formula & symmetry & functional & result \\
\hline
Ba$_{8}$In$_{6}$O$_{17}$ & C2/m, No. 12 & r²SCAN + spin-orbit coupling & spin splitting ΔE$_{VB}$ 0.00 meV; coefficient α of the SOC-induced valence-band spin splitting 0.00 eV Å; magnitude of the conduction-band spin splitting 0.00 meV; conduction-band spin-splitting constant α 0.00 eV Å \\
C6H6ClO2PSn & P-1 & r²SCAN + spin-orbit coupling & spin splitting ΔE$_{VB}$ 0.00 meV; coefficient α of the SOC-induced valence-band spin splitting 0.00 eV Å; magnitude of the conduction-band spin splitting 0.00 meV; conduction-band spin-splitting constant α 0.00 eV Å \\
C$_{9}$H$_{10}$O$_{4}$ & P$\bar{1}$, No. 2 & r²SCAN + spin-orbit coupling & spin splitting ΔE$_{VB}$ 0.00 meV; coefficient α of the SOC-induced valence-band spin splitting 0.00 eV Å; magnitude of the conduction-band spin splitting 0.00 meV; conduction-band spin-splitting constant α 0.00 eV Å \\
Li2Ag2HgF6 & C2/m & r²SCAN + spin-orbit coupling & spin splitting ΔE$_{VB}$ 0.00 meV; coefficient α of the SOC-induced valence-band spin splitting 0.00 eV Å; magnitude of the conduction-band spin splitting 0.00 meV; conduction-band spin-splitting constant α 0.00 eV Å \\
BaCa$_{2}$In$_{6}$O$_{12}$ & P$\bar{6}$, No. 174 & r²SCAN + spin-orbit coupling & spin splitting ΔE$_{VB}$ 0.00 meV; magnitude of the conduction-band spin splitting 0.00 meV \\
(H$_{3}$O)(HF)$_{3}$F & P$\bar{1}$, No. 2 & r²SCAN + spin-orbit coupling & spin splitting ΔE$_{VB}$ 0.00 meV; coefficient α of the SOC-induced valence-band spin splitting 0.00 eV Å; magnitude of the conduction-band spin splitting 0.00 meV; conduction-band spin-splitting constant α 0.00 eV Å \\
Sr$_{2}$ZnTeS$_{5}$ & Cmc2$_{1}$, No. 36 & r²SCAN + spin-orbit coupling & spin splitting ΔE$_{VB}$ 3 meV; magnitude of the conduction-band spin splitting 10 meV; conduction-band spin-splitting constant α 0.38 eV Å \\
Ba$_{2}$SrWO$_{6}$ & C2/m, No. 12 & r²SCAN + spin-orbit coupling & spin splitting ΔE$_{VB}$ 0.00 meV; coefficient α of the SOC-induced valence-band spin splitting 0.00 eV Å; magnitude of the conduction-band spin splitting 0.00 meV; conduction-band spin-splitting constant α 0.00 eV Å \\
Rb2Ag4S3 & C2/m & r²SCAN + spin-orbit coupling & spin splitting ΔE$_{VB}$ 0.00 meV; coefficient α of the SOC-induced valence-band spin splitting 0.00 eV Å; magnitude of the conduction-band spin splitting 0.00 meV; conduction-band spin-splitting constant α 0.00 eV Å \\
ordered Rb$_{3}$OBr$_{0.5}$Cl$_{0.5}$ & Cmmm, No. 65 & r²SCAN + spin-orbit coupling & spin splitting ΔE$_{VB}$ 0.00 meV; coefficient α of the SOC-induced valence-band spin splitting 0.00 eV Å; magnitude of the conduction-band spin splitting 0.00 meV; conduction-band spin-splitting constant α 0.00 eV Å \\
AgZnInF$_{6}$ & P$\bar{3}$1c, No. 163 & r²SCAN + spin-orbit coupling & spin splitting ΔE$_{VB}$ 0.00 meV; coefficient α of the SOC-induced valence-band spin splitting 0.00 eV Å; magnitude of the conduction-band spin splitting 0.00 meV; conduction-band spin-splitting constant α 0.00 eV Å \\
SrGeV2O8 & C2/c & r²SCAN + spin-orbit coupling & spin splitting ΔE$_{VB}$ 0.00 meV; coefficient α of the SOC-induced valence-band spin splitting 0.00 eV Å; magnitude of the conduction-band spin splitting 0.00 meV; conduction-band spin-splitting constant α 0.00 eV Å \\
Ba$_{8}$AgAs$_{5}$ & I$\bar{4}$, No. 82 & r²SCAN + spin-orbit coupling & spin splitting ΔE$_{VB}$ 76 meV; magnitude of the conduction-band spin splitting 10 meV \\
La$_{2}$O$_{2}$(CO$_{3}$) & C2/c, No. 15 & r²SCAN + spin-orbit coupling & spin splitting ΔE$_{VB}$ 0.00 meV; coefficient α of the SOC-induced valence-band spin splitting 0.00 eV Å; magnitude of the conduction-band spin splitting 0.00 meV; conduction-band spin-splitting constant α 0.00 eV Å \\
LiLaZn$_{2}$H$_{8}$ & P$\bar{3}$, No. 147 & r²SCAN + spin-orbit coupling & spin splitting ΔE$_{VB}$ 0.00 meV; coefficient α of the SOC-induced valence-band spin splitting 0.00 eV Å; magnitude of the conduction-band spin splitting 0.00 meV; conduction-band spin-splitting constant α 0.00 eV Å \\
NH$_{4}$KI$_{2}$ & I4$_{1}$/amd, No. 141 & r²SCAN + spin-orbit coupling & spin splitting ΔE$_{VB}$ 0.00 meV; coefficient α of the SOC-induced valence-band spin splitting 0.00 eV Å; magnitude of the conduction-band spin splitting 0.00 meV; conduction-band spin-splitting constant α 0.00 eV Å \\
Y$_{2}$NBrCl$_{2}$ & C2/m, No. 12 & r²SCAN + spin-orbit coupling & spin splitting ΔE$_{VB}$ 0.00 meV; coefficient α of the SOC-induced valence-band spin splitting 0.00 eV Å; magnitude of the conduction-band spin splitting 0.00 meV; conduction-band spin-splitting constant α 0.00 eV Å \\
Na$_2$Ga$_2$Te$_3$S & C2 & r²SCAN + spin-orbit coupling & spin splitting ΔE$_{VB}$ 13 meV; coefficient α of the SOC-induced valence-band spin splitting 0.30 eV Å; magnitude of the conduction-band spin splitting 7 meV; conduction-band spin-splitting constant α 0.27 eV Å \\
(NH$_{4}$)$_{2}$Si(NH$_{3}$)S$_{3}$·2NH$_{3}$ & P$\bar{1}$, No. 2 & r²SCAN + spin-orbit coupling & spin splitting ΔE$_{VB}$ 0.00 meV; coefficient α of the SOC-induced valence-band spin splitting 0.00 eV Å; magnitude of the conduction-band spin splitting 0.00 meV; conduction-band spin-splitting constant α 0.00 eV Å \\
CsRbGa2As2O7 & Imm2 & r²SCAN + spin-orbit coupling & spin splitting ΔE$_{VB}$ 1 meV; magnitude of the conduction-band spin splitting 0.00 meV \\
Rb$_{3}$Tl$_{3}$PtO$_{8}$ & R$\bar{3}$m, No. 166 & r²SCAN + spin-orbit coupling & spin splitting ΔE$_{VB}$ 0.00 meV; coefficient α of the SOC-induced valence-band spin splitting 0.00 eV Å; magnitude of the conduction-band spin splitting 0.00 meV; conduction-band spin-splitting constant α 0.00 eV Å \\
Rb2Y2ZrS6 & C2/m & r²SCAN + spin-orbit coupling & spin splitting ΔE$_{VB}$ 0.00 meV; coefficient α of the SOC-induced valence-band spin splitting 0.00 eV Å; magnitude of the conduction-band spin splitting 0.00 meV; conduction-band spin-splitting constant α 0.00 eV Å \\
CsK$_{2}$AlO$_{3}$ & C2/m, No. 12 & r²SCAN + spin-orbit coupling & spin splitting ΔE$_{VB}$ 0.00 meV; coefficient α of the SOC-induced valence-band spin splitting 0.00 eV Å; magnitude of the conduction-band spin splitting 0.00 meV; conduction-band spin-splitting constant α 0.00 eV Å \\
C$_{17}$H$_{16}$OS & P$\bar{1}$, No. 2 & r²SCAN + spin-orbit coupling & spin splitting ΔE$_{VB}$ 0.00 meV; coefficient α of the SOC-induced valence-band spin splitting 0.00 eV Å; magnitude of the conduction-band spin splitting 0.00 meV; conduction-band spin-splitting constant α 0.00 eV Å \\